Computed values

YGa3N4 (#156), Ge substitutional on N (site 1 of 4), 6.25% Ge substitution by LDA -> calculated gap between the highest occupied and lowest unoccupied levels 0.000 eV
copper gallium telluride(11-20) surface (#166), film 6.1 angstroms in thickness by r²SCAN -> work function φ 4.82 eV